Relaxed structures from a DFT study of a Si vacancy near the interface of SiO2 on 4H-SiC(1-100)

They can include metastable forms and reference structures, such as a clean host or a free molecule. Learned potentials proposed many of the starting structures, and made any amorphous part.

A periodic cell (C80H4O69Si111, charge -4), relaxed in r2SCAN:
264
Lattice="12.3112 0 0 0 10.0772 0 -0.1149 0.7693 25.09" pbc="T T T"
C 4.604 7.186 0.14
Si 7.634 5.175 0.219
Si 4.549 5.296 0.173
C 7.764 7.069 0.207
C 1.503 7.187 0.243
H 3.052 10.037 0.203
Si 1.486 5.297 0.323
Si 10.758 5.141 0.351
C 10.763 7.01 0.377
C 6.064 4.589 1.037
Si 3.051 2.77 1.144
C 9.181 4.549 1.116
Si 3.082 7.78 1.128
Si 6.183 7.85 1.062
C 6.066 9.618 1.089
C 9.333 9.594 1.08
Si 12.286 2.64 1.178
Si 6.154 2.662 1.156
Si 9.133 2.67 1.244
C 0.004 4.531 1.178
C 3.042 4.672 1.177
Si 9.221 7.828 1.183
Si 12.278 7.78 1.178
C 3.043 9.638 1.228
C 12.261 9.652 1.201
Si 1.507 0.192 2.034
Si 4.674 0.182 1.987
C 1.536 2.089 2.042
C 4.56 2.097 2.006
Si 10.665 0.164 2.057
C 10.745 2.076 2.076
C 7.625 2.238 2.061
Si 6.136 5.224 2.862
Si 9.172 5.223 2.902
Si 12.283 5.202 2.942
Si 3.063 5.25 2.939
C 3.065 7.136 2.923
C 6.157 7.116 2.859
C 9.212 7.111 2.941
C 12.294 7.103 2.945
Si 1.521 2.701 3.813
Si 4.598 2.694 3.778
Si 7.653 2.678 3.758
Si 10.729 2.689 3.817
C 1.52 4.595 3.843
C 4.595 4.594 3.805
C 7.654 4.606 3.83
C 10.734 4.587 3.817
Si 10.734 7.744 3.812
Si 1.522 7.752 3.806
Si 4.633 7.765 3.763
Si 7.674 7.805 3.789
C 1.507 9.636 3.832
C 4.606 9.638 3.811
C 10.742 9.619 3.853
C 7.678 9.574 3.994
Si 3.072 0.179 4.676
Si 6.183 0.172 4.651
Si 9.162 0.167 4.679
Si 12.271 0.179 4.699
C 3.053 2.078 4.705
C 6.118 2.076 4.694
C 9.206 2.075 4.719
C 12.287 2.08 4.716
Si 1.512 5.226 5.602
Si 4.604 5.226 5.564
Si 7.666 5.234 5.574
Si 10.734 5.224 5.577
C 1.518 7.119 5.613
C 4.607 7.121 5.58
C 7.675 7.1 5.615
C 10.749 7.114 5.613
Si 6.131 2.693 6.429
Si 3.052 2.7 6.456
Si 9.211 2.695 6.46
Si 12.278 2.702 6.469
C 3.059 4.593 6.498
C 6.123 4.582 6.473
C 9.214 4.585 6.492
C 12.274 4.594 6.501
Si 3.072 7.743 6.463
Si 12.279 7.744 6.482
Si 6.152 7.758 6.455
Si 9.202 7.756 6.471
C -0.024 9.629 6.506
C 3.05 9.629 6.489
C 6.115 9.636 6.508
C 9.242 9.636 6.531
C 4.591 2.075 7.338
Si 4.596 10.254 7.346
Si 7.677 10.252 7.341
C 1.501 2.078 7.365
C 7.668 2.074 7.356
C 10.758 2.085 7.407
Si 1.511 10.258 7.358
Si 10.754 10.261 7.388
Si 6.128 5.223 8.215
Si 9.212 5.226 8.243
Si 3.06 5.221 8.266
Si 12.264 5.223 8.266
C -0.033 7.116 8.296
C 3.066 7.115 8.279
C 6.147 7.113 8.258
C 9.218 7.118 8.281
Si 1.491 2.693 9.116
Si 4.598 2.7 9.067
Si 7.668 2.7 9.1
C 7.66 4.59 9.104
Si 1.517 7.741 9.143
Si 4.628 7.732 9.133
Si 7.68 7.746 9.139
C 4.592 9.614 9.144
Si 10.754 2.709 9.171
C 1.493 4.585 9.156
C 4.612 4.59 9.176
C 10.732 4.602 9.219
Si 10.733 7.748 9.174
C 1.505 9.627 9.167
C 7.684 9.63 9.156
C 10.769 9.635 9.198
C 3.055 2.044 9.923
C 6.114 2.065 9.965
C 9.199 2.075 10.028
Si 3.062 10.223 10.006
Si 6.133 10.257 9.985
Si 9.22 10.267 10.037
C -0.01 2.095 10.119
Si -0.018 10.267 10.082
Si 7.653 5.231 10.834
Si 1.487 5.232 10.908
C 1.522 7.123 10.942
C 4.666 7.11 10.943
Si 4.651 5.217 10.969
Si 10.72 5.254 11.008
C 7.685 7.129 10.951
C 10.717 7.146 11.008
Si 3.037 2.695 11.606
Si 6.073 2.671 11.702
Si 9.211 2.682 11.784
C 3.036 4.583 11.753
C 9.125 4.559 11.779
Si 3.112 7.693 11.776
Si -0.026 7.759 11.812
Si 6.178 7.796 11.831
C 3.074 9.564 11.812
C 6.141 9.672 11.774
C 9.224 9.689 11.849
Si -0.013 2.749 11.918
C 6.211 4.545 11.864
C -0.043 4.645 11.935
Si 9.18 7.811 11.875
C -0.015 9.621 11.901
C 4.52 2.088 12.598
C 7.606 2.113 12.636
C 1.614 2.047 12.653
C 10.736 2.084 12.721
Si 1.569 10.22 12.688
Si 4.595 10.272 12.652
Si 7.652 10.324 12.671
Si 10.763 10.288 12.788
O 8.703 4.938 13.16
O 3.276 6.922 13.244
O 12.248 7.101 13.327
Si 2.988 5.329 13.446
Si 7.156 4.442 13.511
O 6.385 7.496 13.477
O 8.981 7.563 13.524
Si 0.086 5.5 13.608
H 10.666 2.477 13.745
O 7.315 2.833 13.896
O 2.123 2.515 13.963
Si 3.767 2.772 14.118
H 4.628 9.829 14.065
O 1.564 5.239 14.206
O 1.715 9.738 14.239
O 7.614 9.724 14.201
O 4 4.4 14.338
Si 7.66 8.094 14.338
O 10.822 9.835 14.379
O 11.391 5.089 14.812
O 6.651 5.113 14.866
O 4.196 2.081 15.495
O 2.793 7.75 15.741
Si 1.758 9.007 15.668
O 7.655 7.815 15.939
Si 11.187 9.411 15.898
O 0.237 8.519 15.976
Si 11.333 4.677 16.371
Si 6.109 5.166 16.378
O 5.077 6.419 16.449
O 11.027 3.088 16.455
O 9.961 8.668 16.613
O 11.52 0.612 16.815
Si 3.989 7.537 16.83
O 2.277 10.098 16.766
Si 4.186 2.846 16.919
O 5.476 3.794 16.964
O 2.947 3.869 17.099
O 10.112 5.44 17.085
O 4.626 9.039 17.084
O 0.441 4.928 17.154
O 7.412 5.274 17.279
Si 8.508 8.348 17.254
Si 11.7 2.033 17.487
O 0.944 2.423 17.712
Si 3.588 10.151 17.733
O 4.165 1.58 17.938
Si 1.529 3.93 17.861
Si 8.795 5.52 18.031
O 7.782 9.632 17.975
O 3.251 7.114 18.209
O 8.685 7.132 18.349
O 11.04 2.161 18.939
O 8.894 4.337 19.143
O 3.197 9.59 19.198
O 1.816 4.332 19.388
Si 8.033 10.185 19.532
Si 3.358 8.006 19.573
O 9.613 9.783 19.609
O 7.9 1.775 19.787
O 4.861 7.767 20.084
Si 8.557 3.241 20.348
O 11.724 8.158 20.332
O 2.104 7.586 20.462
O 7.022 9.296 20.476
Si 11.289 2.157 20.555
Si 10.689 9.361 20.757
Si 1.22 4.346 20.909
O 0.208 3.087 21.005
O 11.567 10.708 21.006
O 9.913 2.787 21.102
O 0.398 5.744 21.054
Si 0.63 7.353 21.1
Si 6.112 8.043 21.096
O 6.941 6.652 21.213
O 7.782 4.187 21.424
O 9.68 8.958 21.921
O 2.447 4.144 21.953
Si 7.813 5.656 22.192
O 9.254 6.436 22.306
O 5.423 8.272 22.506
O 0.647 7.928 22.576
Si 9.373 7.894 23.089
O 2.945 9.009 23.11
Si 2.756 4.507 23.528
Si 4.495 8.976 23.642
O 5.053 10.51 23.601
O 4.106 5.406 23.74
O 7.327 5.469 23.713
Si 1.428 8.825 23.681
O 0.759 10.319 23.677
O 7.67 0.915 23.846
O 10.514 0.958 23.796
O 1.465 5.431 23.895
O 7.97 8.201 23.857
H 10.727 5.474 24.032
O 10.654 8.13 24.036
Si 11.952 1.049 24.572
Si 6.204 1.103 24.613
O 2.848 3.252 24.573
Si 9.08 1.193 24.653
O 5.95 2.732 24.739
O -0.066 2.667 24.776
O 9.117 2.839 24.814

A periodic cell (C80H4O69Si111, charge -3, net moment 1 μB), relaxed in r2SCAN:
264
Lattice="12.3112 0 0 0 10.0772 0 -0.1149 0.7693 25.09" pbc="T T T"
Si 7.64 5.162 0.211
Si 4.549 5.299 0.177
C 7.778 7.059 0.204
C 1.511 7.19 0.242
C 4.618 7.206 0.151
H 3.067 10.041 0.195
Si 10.759 5.131 0.348
Si 1.484 5.298 0.323
C 10.768 7.003 0.372
C 6.064 4.598 1.039
Si 3.044 2.781 1.139
C 9.178 4.538 1.117
Si 3.081 7.779 1.136
Si 6.205 7.789 1.071
C 6.068 9.616 1.079
C 9.314 9.583 1.069
Si 12.285 2.639 1.174
Si 6.146 2.686 1.158
Si 9.13 2.66 1.238
C 0.003 4.529 1.178
C 3.043 4.682 1.179
Si 9.232 7.809 1.185
Si 12.281 7.774 1.177
C 3.065 9.641 1.219
C 12.262 9.649 1.193
Si 1.508 0.196 2.036
Si 4.644 0.217 2.033
C 1.536 2.09 2.038
C 4.558 2.111 2.007
Si 10.661 0.16 2.057
C 10.739 2.07 2.071
C 7.607 2.217 2.05
Si 6.135 5.22 2.87
Si 9.175 5.216 2.904
Si 12.282 5.2 2.944
Si 3.06 5.253 2.944
C 3.066 7.14 2.923
C 6.16 7.116 2.861
C 9.212 7.105 2.941
C 12.294 7.101 2.942
Si 1.518 2.702 3.814
Si 4.594 2.703 3.791
Si 7.646 2.672 3.761
Si 10.727 2.685 3.817
C 1.519 4.596 3.842
C 4.594 4.599 3.806
C 7.653 4.599 3.824
C 10.733 4.583 3.815
Si 10.735 7.739 3.816
Si 1.518 7.751 3.811
Si 4.629 7.762 3.772
Si 7.679 7.799 3.801
C 1.507 9.636 3.827
C 4.605 9.642 3.816
C 10.736 9.615 3.847
C 7.664 9.574 3.969
Si 3.064 0.182 4.687
Si 6.182 0.17 4.67
Si 9.154 0.161 4.678
Si 12.266 0.178 4.699
C 3.05 2.08 4.705
C 6.115 2.075 4.696
C 9.199 2.071 4.713
C 12.284 2.078 4.712
Si 1.511 5.225 5.606
Si 4.602 5.226 5.571
Si 7.666 5.227 5.576
Si 10.734 5.22 5.58
C 1.517 7.119 5.611
C 4.606 7.123 5.577
C 7.674 7.095 5.61
C 10.749 7.111 5.61
Si 6.129 2.693 6.436
Si 3.049 2.701 6.462
Si 9.208 2.692 6.461
Si 12.275 2.7 6.471
C 3.057 4.594 6.498
C 6.122 4.582 6.473
C 9.212 4.582 6.488
C 12.272 4.592 6.499
Si 3.068 7.742 6.468
Si 12.278 7.741 6.485
Si 6.151 7.754 6.46
Si 9.202 7.751 6.474
C -0.027 9.627 6.499
C 3.048 9.629 6.487
C 6.114 9.635 6.508
C 9.233 9.633 6.521
C 4.589 2.074 7.337
Si 7.675 10.251 7.349
C 1.499 2.077 7.363
C 7.666 2.073 7.356
C 10.754 2.083 7.402
Si 1.507 10.258 7.361
Si 4.594 10.254 7.352
Si 10.75 10.259 7.386
Si 6.127 5.221 8.22
Si 9.211 5.223 8.246
Si 3.059 5.22 8.27
Si 12.263 5.222 8.268
C -0.034 7.115 8.292
C 3.065 7.114 8.276
C 6.145 7.112 8.255
C 9.216 7.116 8.277
Si 1.489 2.692 9.118
Si 4.596 2.699 9.071
Si 7.667 2.7 9.104
C 7.659 4.589 9.102
Si 1.516 7.74 9.145
Si 4.626 7.73 9.136
Si 7.679 7.744 9.142
C 4.591 9.613 9.141
Si 10.752 2.707 9.172
C 1.492 4.584 9.154
C 4.611 4.589 9.175
C 10.731 4.6 9.216
Si 10.732 7.746 9.175
C 1.503 9.626 9.163
C 7.683 9.628 9.154
C 10.765 9.634 9.191
C 3.054 2.043 9.922
C 6.112 2.065 9.965
C 9.198 2.074 10.026
Si 3.06 10.222 10.008
Si 6.131 10.256 9.989
Si 9.219 10.266 10.039
C -0.012 2.094 10.116
Si -0.021 10.266 10.081
Si 7.652 5.229 10.836
Si 1.486 5.231 10.91
C 1.521 7.122 10.94
C 4.665 7.109 10.941
C 7.684 7.127 10.948
Si 4.65 5.215 10.973
Si 10.72 5.253 11.009
C 10.716 7.145 11.004
Si 3.036 2.694 11.608
Si 6.072 2.671 11.705
Si 9.211 2.681 11.786
C 3.035 4.582 11.752
C 9.125 4.557 11.778
Si 3.111 7.692 11.776
Si -0.027 7.758 11.811
Si 6.177 7.795 11.831
C 3.073 9.563 11.808
C 6.14 9.67 11.772
C 9.223 9.688 11.847
Si -0.014 2.748 11.92
C 6.21 4.544 11.863
C -0.043 4.644 11.933
Si 9.179 7.81 11.875
C -0.016 9.621 11.896
C 4.519 2.086 12.597
C 7.606 2.112 12.635
C 1.613 2.046 12.653
C 10.735 2.083 12.72
Si 1.568 10.219 12.689
Si 4.593 10.271 12.653
Si 7.651 10.323 12.673
Si 10.762 10.287 12.789
O 8.703 4.937 13.157
O 3.277 6.922 13.242
O 12.247 7.1 13.324
Si 2.989 5.329 13.448
Si 7.157 4.442 13.515
O 6.385 7.493 13.474
O 8.98 7.56 13.521
Si 0.085 5.499 13.609
H 10.666 2.476 13.744
O 7.314 2.831 13.894
O 2.123 2.515 13.961
Si 3.766 2.771 14.12
H 4.627 9.825 14.064
O 1.564 5.239 14.204
O 1.716 9.731 14.235
O 7.614 9.721 14.199
O 4.002 4.399 14.336
Si 7.66 8.09 14.338
O 10.824 9.832 14.376
O 11.389 5.086 14.808
O 6.657 5.114 14.869
O 4.196 2.079 15.496
O 2.795 7.748 15.744
Si 1.76 9.004 15.667
O 7.656 7.812 15.938
Si 11.189 9.411 15.897
O 0.238 8.518 15.975
Si 11.333 4.678 16.369
Si 6.111 5.165 16.381
O 5.079 6.418 16.449
O 11.024 3.09 16.459
O 9.962 8.668 16.61
O 11.52 0.613 16.814
Si 3.992 7.535 16.831
O 2.28 10.098 16.762
Si 4.19 2.846 16.919
O 5.48 3.791 16.963
O 2.951 3.869 17.098
O 10.113 5.446 17.081
O 4.629 9.037 17.088
O 0.442 4.93 17.15
Si 8.51 8.349 17.249
O 7.411 5.276 17.286
Si 11.702 2.034 17.484
O 0.944 2.424 17.711
Si 3.59 10.152 17.729
O 4.168 1.58 17.939
Si 1.531 3.932 17.854
Si 8.798 5.526 18.027
O 7.785 9.636 17.967
O 3.259 7.111 18.213
O 8.685 7.138 18.349
O 11.044 2.159 18.94
O 8.902 4.347 19.146
O 3.196 9.592 19.197
O 1.814 4.336 19.384
Si 8.035 10.194 19.518
Si 3.353 8.01 19.57
O 9.612 9.788 19.61
O 7.902 1.781 19.782
O 4.848 7.772 20.111
Si 8.564 3.246 20.339
O 11.716 8.158 20.343
O 2.099 7.592 20.463
O 7.024 9.305 20.468
Si 11.292 2.159 20.552
Si 10.685 9.367 20.756
Si 1.219 4.347 20.9
O 0.212 3.086 21.012
O 11.563 10.712 21.018
O 9.915 2.791 21.104
O 0.397 5.744 21.059
Si 0.626 7.352 21.095
Si 6.117 8.057 21.088
O 6.935 6.662 21.227
O 7.783 4.188 21.423
O 9.674 8.966 21.927
O 2.451 4.154 21.95
Si 7.811 5.654 22.185
O 9.25 6.436 22.315
O 5.457 8.328 22.513
O 0.65 7.923 22.578
Si 9.374 7.896 23.084
O 2.954 9.001 23.114
Si 2.755 4.52 23.518
Si 4.496 8.971 23.641
O 4.1 5.434 23.744
O 7.325 5.464 23.712
Si 1.431 8.82 23.674
O 0.779 10.321 23.677
O 5.029 10.518 23.691
O 7.679 0.922 23.824
O 10.528 0.95 23.796
O 1.462 5.434 23.898
O 7.975 8.209 23.869
H 10.724 5.464 24.03
O 10.655 8.126 24.036
Si 11.97 1.05 24.564
Si 6.235 1.147 24.575
Si 9.098 1.187 24.635
O 2.862 3.266 24.569
O 5.957 2.752 24.735
O -0.06 2.667 24.773
O 9.113 2.828 24.808

A periodic cell (C80H4O69Si111, charge -2), relaxed in r2SCAN:
264
Lattice="12.3112 0 0 0 10.0772 0 -0.1149 0.7693 25.09" pbc="T T T"
Si 4.517 5.234 0.203
Si 7.636 5.166 0.207
C 4.584 7.081 0.216
C 7.761 7.063 0.207
C 1.502 7.175 0.248
H 2.986 10.001 0.213
Si 10.755 5.16 0.34
Si 1.48 5.284 0.321
Si 7.269 0.629 0.448
C 10.742 7.043 0.361
C 5.845 9.535 0.783
C 9.244 9.674 1.025
Si 3.023 2.755 1.137
C 6.065 4.61 1.061
C 9.175 4.55 1.114
Si 6.154 7.705 1.068
Si 9.214 2.7 1.193
Si 12.3 2.652 1.188
Si 6.119 2.755 1.154
C 12.301 4.538 1.176
C 3.019 4.641 1.194
Si 3.053 7.738 1.169
Si 9.204 7.833 1.17
Si 12.275 7.771 1.173
C 2.992 9.609 1.236
C 12.228 9.647 1.191
C 7.639 2.09 1.936
Si 4.564 0.196 1.992
C 4.554 2.1 1.994
Si 1.47 0.179 2.066
Si 10.65 0.183 2.066
C 1.528 2.073 2.056
C 10.752 2.083 2.087
Si 6.122 5.213 2.881
Si 9.176 5.216 2.897
Si 12.277 5.198 2.947
C 3.048 7.114 2.944
C 6.155 7.111 2.87
C 9.203 7.114 2.923
C 12.285 7.098 2.937
Si 3.045 5.229 2.954
Si 7.664 2.591 3.726
Si 1.512 2.692 3.827
Si 4.582 2.686 3.786
Si 10.733 2.687 3.834
C 7.652 4.539 3.773
C 1.506 4.583 3.848
C 4.587 4.582 3.805
C 10.726 4.583 3.813
Si 1.504 7.736 3.827
Si 4.612 7.746 3.777
Si 10.731 7.732 3.814
Si 7.672 7.792 3.797
C 1.489 9.621 3.842
C 4.597 9.627 3.784
C 10.727 9.61 3.838
C 7.659 9.579 3.91
Si 6.17 0.146 4.653
Si 3.056 0.168 4.684
Si 12.255 0.169 4.712
C 9.2 2.049 4.704
C 3.048 2.066 4.703
C 6.119 2.05 4.663
C 12.28 2.069 4.719
Si 9.149 10.217 4.68
Si 1.501 5.212 5.613
Si 4.592 5.21 5.572
Si 7.661 5.19 5.553
Si 10.73 5.212 5.583
C 1.505 7.105 5.615
C 4.597 7.108 5.573
C 7.669 7.069 5.585
C 10.742 7.102 5.602
Si 6.129 2.675 6.421
Si 3.045 2.687 6.463
Si 9.202 2.676 6.46
Si 12.27 2.69 6.479
C 3.051 4.58 6.495
C 6.119 4.564 6.455
C 9.204 4.567 6.476
C 12.264 4.581 6.499
Si 3.06 7.728 6.471
Si 6.145 7.731 6.453
Si 9.194 7.729 6.47
Si 12.269 7.73 6.491
C 3.044 9.615 6.477
C 6.113 9.615 6.485
C 9.22 9.614 6.508
C 12.273 9.615 6.5
C 4.59 2.059 7.321
C 7.66 2.058 7.345
Si 4.591 10.238 7.343
Si 7.666 10.236 7.345
C 1.495 2.065 7.36
C 10.745 2.069 7.395
Si 1.502 10.246 7.36
Si 10.739 10.245 7.386
Si 6.123 5.206 8.213
Si 9.204 5.21 8.242
C 6.141 7.098 8.243
Si 3.053 5.208 8.271
Si 12.257 5.212 8.271
C 3.059 7.103 8.271
C 9.209 7.102 8.267
C 12.269 7.104 8.29
Si 1.485 2.683 9.119
Si 4.594 2.688 9.064
Si 7.66 2.688 9.1
C 1.486 4.574 9.149
C 7.653 4.576 9.092
Si 1.51 7.73 9.144
Si 4.622 7.718 9.132
Si 7.673 7.732 9.139
C 4.588 9.601 9.128
C 7.676 9.617 9.144
Si 10.745 2.697 9.171
C 4.607 4.578 9.164
C 10.723 4.589 9.209
Si 10.724 7.734 9.175
C 1.498 9.616 9.155
C 10.756 9.622 9.183
C 3.052 2.034 9.913
C 6.108 2.055 9.957
C 9.191 2.063 10.018
Si 3.057 10.213 10.002
Si 6.126 10.247 9.984
Si 9.212 10.256 10.037
C -0.018 2.085 10.109
Si -0.027 10.257 10.078
Si 7.646 5.221 10.831
Si 1.481 5.224 10.908
C 1.516 7.115 10.933
C 4.661 7.1 10.933
C 7.678 7.119 10.94
Si 4.646 5.207 10.968
Si 10.714 5.245 11.006
C 10.709 7.137 10.998
Si 3.034 2.687 11.604
Si 6.067 2.664 11.701
C 3.031 4.577 11.745
Si 9.205 2.674 11.781
C 9.119 4.55 11.769
Si 3.107 7.686 11.773
Si -0.033 7.752 11.806
Si 6.172 7.789 11.828
C 3.07 9.557 11.798
C 6.135 9.664 11.763
C 9.218 9.681 11.84
Si -0.018 2.742 11.918
C 6.205 4.537 11.854
C -0.048 4.638 11.926
Si 9.172 7.803 11.873
C -0.021 9.615 11.888
C 1.609 2.038 12.648
C 4.515 2.08 12.592
C 7.601 2.107 12.628
Si 4.589 10.265 12.648
C 10.73 2.078 12.712
Si 1.566 10.21 12.686
Si 7.646 10.319 12.666
Si 10.758 10.283 12.786
O 8.698 4.934 13.145
O 3.271 6.922 13.239
O 12.242 7.097 13.316
Si 2.985 5.327 13.444
Si 7.153 4.439 13.51
O 6.38 7.492 13.467
O 8.972 7.557 13.516
Si 0.08 5.497 13.603
H 10.658 2.471 13.736
O 7.309 2.827 13.885
O 2.121 2.509 13.953
Si 3.764 2.77 14.118
H 4.622 9.817 14.058
O 1.559 5.234 14.195
O 1.722 9.709 14.225
O 7.607 9.721 14.19
O 4.001 4.399 14.325
Si 7.654 8.092 14.335
O 10.824 9.835 14.371
O 11.379 5.088 14.796
O 6.655 5.119 14.859
O 4.194 2.095 15.499
Si 1.759 9.015 15.676
O 2.785 7.752 15.79
O 7.65 7.829 15.936
Si 11.184 9.434 15.901
O 0.234 8.543 15.986
Si 11.324 4.706 16.364
Si 6.112 5.187 16.372
O 5.091 6.448 16.432
O 11.001 3.122 16.468
O 9.953 8.696 16.611
O 2.283 10.133 16.743
O 11.507 0.644 16.808
Si 4.013 7.561 16.85
Si 4.184 2.874 16.918
O 5.471 3.823 16.96
O 2.938 3.89 17.101
O 0.436 4.957 17.137
O 10.115 5.497 17.068
O 4.634 9.073 17.083
Si 8.499 8.382 17.245
O 7.417 5.294 17.273
Si 11.681 2.062 17.487
O 0.923 2.453 17.722
Si 3.59 10.187 17.716
O 4.167 1.612 17.94
Si 1.517 3.958 17.851
Si 8.799 5.566 18.013
O 7.778 9.678 17.955
O 3.353 7.132 18.267
O 8.669 7.173 18.349
O 11.015 2.185 18.942
O 8.917 4.393 19.138
O 3.183 9.635 19.182
O 1.786 4.375 19.384
Si 8.018 10.254 19.498
Si 3.344 8.069 19.599
O 9.59 9.828 19.616
O 7.89 1.841 19.757
Si 8.546 3.302 20.323
O 4.776 7.877 20.294
O 2.045 7.647 20.422
O 11.665 8.179 20.404
O 7.006 9.382 20.456
Si 11.261 2.197 20.551
Si 10.649 9.411 20.771
Si 1.199 4.374 20.899
O 11.538 0.672 21.023
O 0.179 3.125 21.017
O 9.882 2.828 21.112
O 0.396 5.777 21.098
Si 0.609 7.388 21.108
Si 6.093 8.208 21.179
O 7.753 4.271 21.385
O 6.858 6.781 21.352
O 2.434 4.145 21.946
O 9.627 9.036 21.95
Si 7.777 5.71 22.184
O 9.227 6.478 22.305
O 0.708 7.972 22.589
O 5.55 8.686 22.607
Si 9.352 7.929 23.076
O 3.046 9.039 23.189
Si 2.744 4.489 23.511
O 10.717 0.934 23.714
O 7.328 5.47 23.723
Si 1.507 8.83 23.692
O 0.928 10.358 23.72
O 4.103 5.379 23.764
Si 4.541 8.964 23.833
O 1.464 5.421 23.901
O 7.964 8.22 23.89
O 7.825 1.008 23.985
H 10.715 5.514 24.017
O 10.645 8.154 24.026
Si 9.335 1.222 24.515
O 5.043 10.352 24.545
Si 12.105 1.07 24.569
O 2.845 3.238 24.572
O -0.001 2.686 24.79
O 9.357 2.867 24.78
O 6.219 2.694 24.87
